Calculations on a (110)-cut slab of DyAl (thickness ≈ 10 Å, Lu substituted for the outermost Dy) with PBEsol+SOC yield a work function of 3.8 eV.
Calculations on arsenic incorporated on the tin sublattice (site 3 of 4) in MgLa2Sn9 [P4/mmm, tetragonal] (1 out of 18) with rev-vdW-DF2 yield a substitution energy of -0.1 eV.